Calculated properties

DFT (r2SCAN) run on NiAl [Pm-3m], Fe_Ni at the (112) APB, with a shift of 1/2[11-1] finished: Q_Bader(Fe), site nearest the fault plane = -1.07 e, d_min(Fe–X) at the site nearest the fault plane, X = any neighboring atom = 2.479 Å, Bader charge on Fe in the bulk-like region far from the fault = -2.15 e, distance between Fe and its closest neighboring atom, far from the fault = 2.474 Å, ΔV_rel at a site remote from the fault plane = 0.7 Å^3
DFT (r2SCAN) run on ZrN [Fm-3m], vacancy-mediated migration of Fe, on N's site, paired with a vacancy of N finished: iron Bader net charge in the minimum-energy state = -1.84 e, magnetic moment of Fe in the lowest-energy state = 0 Bohr magnetons, ΔV_rel (ground state) = 10.5 Å^3, minimum Fe-Zr distance in the ground state = 2.33 Å
DFT (r2SCAN) run on additional Fe atom in carbon-doped oxide (SiCOH) with one methyl per Si atom, charge +1, mean over cells (remark: the glass is a bond-switching model) finished: Bader charge of Fe at the transition state of migration = 0.85 e, net spin moment at the transition state of migration = 3 Bohr magnetons, d_min(Fe–X), X = any atom, migration saddle point = 1.83 Å, transition-state strain energy of the glass matrix for migration = 0.62 eV